Calculated properties

zinc-blende GaAs (F-43m), Cu on Ga's site next to Se on As's site, in its lowest form at each charge by r2SCAN → relaxation volume for q = -1, E$_F$ at the VBM -3.7 Å3, relaxation volume at charge -1, Fermi level at the bottom of the conduction band -21.4 Å3, gradient of formation energy against tensile biaxial strain, (001) plane, charge -1, p-type limit (E$_F$ at VBM) 19 meV/%, strain sensitivity of the defect formation energy under [110] uniaxial tensile stress, signed minimum over orientations (q = -1, Fermi level at VBM) 7 meV/%, upper limit over orientations of the formation energy vs. tensile strain slope, uniaxial stress along [110], charge -1, Fermi energy at the valence band edge 12 meV/%
amorphous indium gallium zinc oxide with an atomic ratio of In:Ga:Zn = 10:1:1, H atom (neighbours In at 1.74 Å (which has 4 O); nearest O at 2.74 and 2.76 Å) at an O vacancy holding one H (charge -1; as H on metal; the missing O was bonded to 4 In; nearest metals In at 2.0 Å, In at 2.0 Å, In at 2.5 Å, In at 2.5 Å and Zn at 3.4 Å) by LAK on r2SCAN geometries (remark: such values missed their lab check, which had only other elements; a learned potential made the glass; it may ionize in a larger cell; metals trap two of the electrons, and in HSE06 such forms are almost never as stable as charge +1) → C_Q (e²qQ/h) of ²H 0.060 MHz, η$_Q$ 0.07